Computed values

r²SCAN gives YMg3Ru in Pnma an enthalpy of formation of -0.1 eV atom⁻¹.